Computed values

| crystal | symmetry | functional | remark | energy of mixing from BaPd2As2 and CaPd2As2 in the P4/mmm structure [meV/atom] |
|---|---|---|---|---|
| ordered Ba0.5Ca0.5Pd2As2 | I4/mmm | LAK | doubtful: it includes the strain energy of another functional's geometry | 30.25 |